DFT results

With DD-PBE0 on HSE06 geometries, we obtain for the Ru(Al) defect in wurtzite aluminium nitride (charge -2, spin 3/2, about C3v symmetry, nucleus: Al with 4 N at 1.81 to 1.92 Å, 3.1 Å from the atom with the most spin, mean of 6 alike) (remark: the isotropic part lacks core polarization) a ²⁷Al isotropic hyperfine coupling constant of -0.82 MHz and a ²⁷Al anisotropic hyperfine constant b (A∥ = a + 2b) of 0.58 MHz.

With DD-PBE0 on HSE06 geometries, we obtain for the C(O)–C(Al) pair in α-aluminum(III) oxide (charge 0, spin 1/2, about C1 symmetry, nucleus: Al with 5 O at 1.84 to 2.00 Å and 1 C at 2.06 Å, 2.06 Å from the atom with the most spin) (remark: the isotropic part lacks core polarization) a ²⁷Al isotropic hyperfine coupling constant of 59.7 MHz and a ²⁷Al anisotropic hyperfine constant b (A∥ = a + 2b) of 8.93 MHz.